Simulation summary

Sn₂NdSb₂ (space group P4/nmm) by r²SCAN+rVV10 → calculated density 7.26 g/cc, DOS at EF 0.486 per eV per atom
BeSO₄ (space group P3₁21) by G0W0 from r²SCAN, before the exciton → computed G0W0 band gap without excitonic effects 10.92 eV
RuFeO₄ (space group P2₁/c) by r²SCAN+U → V/N 11 A^3/atom
FeKCl₃ (space group Pnma) by PBEsol+DMFT at 600 K → share of the density of states projected onto magnetic ions at the poorer edge of that gap 91 %
SnTl₃Cl₅ (space group C2/m) by r²SCAN+rVV10 → ΔEf -1.2 eV atom⁻¹
Cd₂RaAs₂ (space group P6₃/mmc) by HSE06 hybrid DFT → computed min. direct gap 0.32 eV, calculated density 6.94 g/cc, energy relative to the most stable decomposition products 12 meV per atom
ScMgCuS₃ (space group R3m) by r²SCAN+rVV10 → ΔEf -1.5 eV atom⁻¹
KClO3 (space group Pnma) by r2SCAN meta-GGA → magnetization M 0.0 μ_B/atom